{"formula": "Tl2PdAs4Se8", "sg": "P-1", "case": "(001) surface", "xc": "r2SCAN+rVV10", "surface energy σ [J/m^2]": 0.18}
{"formula": "KTlTe", "sg": "Pnma", "case": "(111) surface", "xc": "r2SCAN+rVV10", "remark": "perhaps lowered by a distortion", "surface energy σ [J/m^2]": 0.32}
{"formula": "YGeAsO6", "sg": "P312", "case": "(10-12) surface", "xc": "r²SCAN", "surface energy σ [J/m^2]": 1.36}
{"formula": "RbAgCdTe2", "sg": "I-4m2", "case": "(001) surface", "xc": "r2SCAN+rVV10", "remark": "may be polar", "surface energy σ [J/m^2]": 0.67}
{"formula": "tristrontium tungstate", "sg": "P21/c", "case": "(11-3) surface", "xc": "r²SCAN", "surface energy σ [J/m^2]": 0.94}
{"formula": "Sc6O5N", "sg": "P-3m1", "case": "(01-12) surface", "xc": "r²SCAN", "surface energy σ [J/m^2]": 1.28}
{"formula": "Ti4GeB4N", "sg": "P63/mmc", "case": "(10-12) surface", "xc": "r²SCAN", "surface energy σ [J/m^2]": 2.64}
{"formula": "PbGeSe2", "sg": "R3m", "case": "(21-34) surface", "xc": "r2SCAN+rVV10", "surface energy σ [J/m^2]": 0.40}
{"formula": "Tl3AsTe3", "sg": "P213", "case": "(201) surface", "xc": "r2SCAN+rVV10", "surface energy σ [J/m^2]": 0.35}
{"formula": "TaMn", "sg": "Pm-3m", "case": "(110) surface, nonmagnetic calculation", "xc": "PBEsol", "surface energy σ [J/m^2]": 3.23}
{"formula": "LaBiOSe2", "sg": "R-3m", "case": "(0001) surface", "xc": "r2SCAN+rVV10", "surface energy σ [J/m^2]": 0.15}
{"formula": "NaCdBSe3", "sg": "Cc", "case": "(010) surface", "xc": "r2SCAN+rVV10", "surface energy σ [J/m^2]": 0.52}
{"formula": "KMoOCl5", "sg": "C2/m", "case": "(001) surface", "xc": "r2SCAN+rVV10", "surface energy σ [J/m^2]": 0.07}
{"formula": "Zr2CN", "sg": "R-3m", "case": "(10-14) surface", "xc": "r²SCAN", "surface energy σ [J/m^2]": 1.60}
{"formula": "Bi2MnHfO6", "sg": "R3", "case": "(10-14) surface", "xc": "r2SCAN+U", "surface energy σ [J/m^2]": 0.78}
{"formula": "PbCdTe2", "sg": "I-42d", "case": "(110) surface", "xc": "r²SCAN", "surface energy σ [J/m^2]": 0.18}
{"formula": "LaNdAl2O6", "sg": "R32", "case": "(11-20) surface", "xc": "r²SCAN", "surface energy σ [J/m^2]": 1.60}
{"formula": "KNb(BO3)2", "sg": "R-3", "case": "(0001) surface, another cut", "xc": "r²SCAN", "remark": "may be polar", "surface energy σ [J/m^2]": 0.92}
{"formula": "VTc4Si3", "sg": "I4/mcm", "case": "(211) surface", "xc": "r²SCAN", "surface energy σ [J/m^2]": 2.34}
{"formula": "BeGaAlO4", "sg": "Pnma", "case": "(201) surface", "xc": "r²SCAN", "surface energy σ [J/m^2]": 1.83}
{"formula": "TeO2", "sg": "P41212", "case": "(112) surface", "xc": "r²SCAN", "remark": "perhaps lowered by a distortion", "surface energy σ [J/m^2]": 0.50}
{"formula": "KNaAl2Sb8", "sg": "Pmn21", "case": "(110) surface", "xc": "r2SCAN+rVV10", "surface energy σ [J/m^2]": 0.64}
{"formula": "GeSb4SiO7(BO3)2", "sg": "P1", "case": "(1-10) surface", "xc": "r²SCAN", "remark": "may be polar", "surface energy σ [J/m^2]": 0.54}
{"formula": "MgPt3O6", "sg": "Cmmm", "case": "(021) surface", "xc": "r²SCAN", "surface energy σ [J/m^2]": 1.36}